orthorhombic SnGeO4 (No. 65), (100) in-plane biaxial strain of +2.4%, no out-of-plane cell relaxation by GGA-PBEsol => hole effective mass (harmonic mean over directions) 1.445 m0, strain-induced change in total energy 19.30 meV per atom, average in-plane stress (tensile positive) 11.53 GPa
monoclinic Ga4Al2P3As3 (No. 6), +1.2% strain applied along the [100] axis by GGA-PBEsol => hole effective mass (harmonic mean over directions) 0.175 m0, strain-induced change in total energy 1.128 meV per atom, applied uniaxial stress (σ > 0 for tension) 1.461 GPa
rhombohedral F (No. 166), P = 8 GPa by DFT-LDA (remark: doubtful) => hole effective mass (harmonic mean over directions) 2.520 m0
CaAl2S4 (I422), +1.6% uniaxial strain along [100] by TASK (remark: doubtful) => hole effective mass (harmonic mean over directions) 1.160 m0
triclinic Pb3HgS4 (No. 1) by SCAN (remark: doubtful) => hole effective mass (harmonic mean over directions) 0.229 m0
trigonal InAlB2N4 (No. 156) by vdW-DF => hole effective mass (harmonic mean over directions) 0.664 m0
rhombohedral Hf3Si3N8 (No. 146), +1.5% biaxial strain parallel to (0001) by AM05 => hole effective mass (harmonic mean over directions) 1.770 m0
triclinic As4SeO7 (No. 2) by rev-vdW-DF2 => hole effective mass (harmonic mean over directions) 1.743 m0
hexagonal KCdCO3F (No. 187) by GGA-PBEsol (remark: doubtful) => hole effective mass (harmonic mean over directions) 5.819 m0
tetragonal tungsten bronze K2LaNb5O15 (No. 127), -3.6% biaxial strain parallel to (001) by GGA-PBEsol => hole effective mass (harmonic mean over directions) 3.337 m0, strain-induced change in total energy 39.64 meV per atom, average in-plane stress (tensile positive) -13.62 GPa
SrPdBr6 (R-3) by DFT-LDA => hole effective mass (harmonic mean over directions) 2.913 m0, G_VRH 9.54 GPa, Young's modulus E in the Hill approximation 26.45 GPa, second-order elastic constant C11 57.11 GPa, second-order elastic constant C12 32.41 GPa
orthorhombic SrZrO3 (No. 62), +3% biaxial strain parallel to (100) by GLLB-SC (remark: doubtful) => hole effective mass (harmonic mean over directions) 3.365 m0
tetragonal Ba4SnBr10 (No. 87) by GAM (remark: doubtful) => hole effective mass (harmonic mean over directions) 1.106 m0
Be3Zn3SeTe5 (P3m1) by SCAN+rVV10 => hole effective mass (harmonic mean over directions) 0.339 m0
rhombohedral AgAu3Bi4O8 (No. 166) by GGA-PBEsol => hole effective mass (harmonic mean over directions) 1.009 m0, G_VRH 16.75 GPa, Young's modulus E in the Hill approximation 47.66 GPa, second-order elastic constant C11 125.9 GPa, second-order elastic constant C12 68.40 GPa
tetragonal MgZnHg2Te4 (No. 121) by MGGAC => hole effective mass (harmonic mean over directions) 0.286 m0
rhombohedral NaLuAg2Cl6 (No. 146), P = 6 GPa by GGA-PBEsol (remark: doubtful) => hole effective mass (harmonic mean over directions) 1.369 m0, transverse elastic wave velocity in the polycrystal 0.749 km s⁻¹, Debye temperature derived from elastic moduli 92.09 K
monoclinic Cs4CdZnSn2 (No. 12) by SG4 => hole effective mass (harmonic mean over directions) 0.591 m0, G_VRH 4.90 GPa, Young's modulus E in the Hill approximation 12.93 GPa, Poisson's ratio ν_H in the Hill approximation 0.318, polycrystalline longitudinal elastic wave velocity v_l 2.011 km s⁻¹
tetragonal KAlSiO4 (No. 82), -1% biaxial strain parallel to (001) by mBEEF => hole effective mass (harmonic mean over directions) 2.553 m0, median of the energy distribution of optical transitions 13.99 eV
monoclinic In2O3 (No. 12), -1.5% biaxial strain parallel to (001) by GGA-PBEsol (remark: doubtful) => hole effective mass (harmonic mean over directions) 1.148 m0
PbSnZnSe3 (P21/m) by r2SCAN meta-GGA => hole effective mass (harmonic mean over directions) 0.341 m0
ScInGaAlAs4 (Pm), at 1 GPa by GGA-PBEsol => hole effective mass (harmonic mean over directions) 0.139 m0
monoclinic BiSe2 (No. 12), (001) in-plane biaxial strain of +1.5%, no out-of-plane cell relaxation by r2SCAN+D3(BJ) => hole effective mass (harmonic mean over directions) 0.248 m0, strain-induced change in total energy 4.121 meV per atom, average in-plane stress (tensile positive) 1.594 GPa
hexagonal Xe (No. 194), P = 1.5 GPa by r2SCAN+D3(BJ) => hole effective mass (harmonic mean over directions) 1.145 m0
monoclinic Bi2S3O10 (No. 15) by GGA-PBEsol (remark: doubtful) => hole effective mass (harmonic mean over directions) 4.148 m0
delafossite AgAlO2 (No. 166), +1.5% strain applied along the [11-20] axis by SCAN (remark: doubtful) => hole effective mass (harmonic mean over directions) 1.095 m0
orthorhombic SrO2 (No. 62), +1% biaxial strain parallel to (010) by r2SCAN meta-GGA => hole effective mass (harmonic mean over directions) 1.678 m0, strain-induced change in total energy 1.127 meV per atom, average in-plane stress (tensile positive) 1.299 GPa
Mg4SSe2Te (Aem2) by N12 (remark: doubtful) => hole effective mass (harmonic mean over directions) 0.683 m0
Sb2O3 (P21/m) by LDA (VWN) (remark: doubtful) => hole effective mass (harmonic mean over directions) 1.365 m0
triclinic YGaI2Cl2 (No. 2), +2% biaxial strain parallel to (001) by r2SCAN+rVV10 (remark: doubtful) => hole effective mass (harmonic mean over directions) 0.820 m0
CSe2 (P42/mnm) by r2SCAN+D4 (remark: doubtful) => hole effective mass (harmonic mean over directions) 1.383 m0
In8AsP3Sb4 (C2) by SOGGA11 (remark: doubtful: the gap is so narrow that the bands may be inverted) => hole effective mass (harmonic mean over directions) 0.058 m0